First-principles data

Si0.5Ge0.5(100)-(2×1) slab with every dimer atom bonded to a single H, etch step (*Ge)2(*GeH)SiH + HF(g) → (*Ge)2SiHF + *GeH2 (HF breaking the Si-Ge dimer bond), at a site where one Si atom starts bonded to H at 1.49, Ge at 2.38, Ge at 2.39, Ge at 2.44 Å, 1.22 nm² cell / r²SCAN+rVV10 (remark: this method missed its lab check on barriers; one random arrangement of the alloy) / E_a from the adsorbed state: 1.45 eV / E_TS − E_separated reactants: 1.22 eV / E_b,rev: 2.38 eV / overall barrier (largest rise from any state to a later one): 1.45 eV
OH-terminated α-quartz SiO2(0001) (geminal silanols, 9.7 OH/nm²), etch step (*O)2SiF2 + CF2(g) → (*O)SiF2-CF2-*O (CF2 inserting into the Si-O back bond), 1.44 nm² cell / HSE06-D3(BJ)//r²SCAN+rVV10 (remark: r2SCAN+rVV10 missed its lab check on barriers; a higher saddle may lie on the way) / E_a (from the adsorbed state): 1.25 eV / energy of the transition state with respect to the infinitely separated reactants: 0.81 eV / E_a (reverse): 1.11 eV
Si(100)(2×1) with two Cl atoms per dimer (one on each Si), etch step (*Si)2(*SiCl)SiCl + HCl(g) → (*Si)2SiCl2 + *SiHCl (HCl breaking the Si-Si dimer bond; biaxially strained by -2%), 1.14 nm² cell / HSE06-D3(BJ)//r²SCAN+rVV10 with a ωB97M-V cluster correction (remark: r2SCAN+rVV10 missed its lab check on barriers) / E_a (from the adsorbed state): 2.06 eV / energy of the transition state with respect to the infinitely separated reactants: 1.91 eV / E_a (reverse): 1.82 eV / overall energy barrier (largest rise from any state to a later one): 2.06 eV
a-Si3N4 with an areal density of 4.3 per nm² for NH2 and 4.3 per nm² for NH, reaction [C5H7O2]* + Hf(NEtMe)4 → NEtMe* + [C5H7O2]Hf(NEtMe)3 (Hf(NEtMe)4 = tetrakis(ethylmethylamido)hafnium) at a full inhibitor layer of acetylacetone (enol) (bound by Hacac + NH2* → C5H7O2* + NH3; 3.4 per nm²), less one molecule per cell,, 1.16 nm² cell / rev-vdW-DF2//r²SCAN+rVV10 (remark: not checked against measurements; crowded by its periodic images; from a constrained structure, not a true saddle; its edge-sharing tetrahedra may be unusually reactive; one patch of a glass that a learned potential made; the slab has a lower form) / activation barrier relative to the adsorbed state: 4.02 eV
bare TiN(100) slab, reaction RuO4 → RuO4* (between the inhibitors) at a full inhibitor layer of benzotriazole (bound by benzotriazole → C6H4N3* + ½ H2; 5.0 per nm²), less one molecule per cell,, 1.78 nm² cell / r²SCAN+rVV10 (remark: not checked against measurements; the adsorbed precursor is ionized, so this holds only at about one per cell; the top may be a constrained point on the way into the layer) / activation barrier relative to the adsorbed state: 0.84 eV
bare copper(111), reaction Mo(cht)(CO)3 → Mo(cht)(CO)2* + CO* (Mo(cht)(CO)3 = tricarbonyl(cycloheptatriene)molybdenum), 0.88 nm² cell / r²SCAN+rVV10 (remark: this method missed its lab check on barriers; a higher saddle may lie on the way; the adsorbed molecule has a nearly broken bond) / activation barrier relative to the adsorbed state: 0.30 eV
amorphous Al2O3 surface with an OH density of 7.2 nm⁻², reaction OH* + PhSH → SPh* + H2O (PhSH = benzenethiol), 1.11 nm² cell / ωB97M-V//r²SCAN+rVV10 (remark: r2SCAN+rVV10 missed its lab check on barriers; a lower path may exist; one patch of a glass that a learned potential made; the slab has a lower form) / activation barrier relative to the adsorbed state: 0.84 eV / energy of the transition state with respect to the separated reactants: -0.29 eV
amorphous HfO2 surface with an OH density of 6.7 nm⁻², reaction C6H6N* + H* → aniline at a full inhibitor layer of aniline (bound by aniline + OH* → C6H6N* + H2O; 4.2 per nm²), 1.19 nm² cell / rev-vdW-DF2//r²SCAN+rVV10 (remark: r2SCAN+rVV10 missed its lab check on layers' densities and losses; a higher saddle may lie on the way; an unconfirmed saddle; one patch of a glass that a learned potential made) / activation energy: 0.63 eV